We ran PBE+D3(BJ) on NbW2MoSe8 in Pmm2 (uniaxial strain ∥ [001]: +3%, transverse dimensions constant) and found that its ΔE vs. the undeformed cell is 9.456 meV per atom and its uniaxial normal stress (compression negative) is 4.996 GPa. We ran BLYP on CaFe2ZrO6 in R32 (fixed CaAl2ZrO6 cell) and found that its net spin moment is 0.52 μB/atom. We ran DFT (PBE) on Cs2O in R-3m (uniaxial strain ∥ [1-100]: +3%, transverse dimensions constant) and found that its mean nearest-neighbour distance is 2.892 Å, its shortest center-to-vertex distance in the O coordination polyhedron is 2.892 Å and its maximum distance from O to its first-shell neighbors is 2.956 Å. We ran DFT (PBEsol) on HfWV2Si4 in Pm and found that its average distance from the V site to its 7 nearest neighbors is 2.569 Å.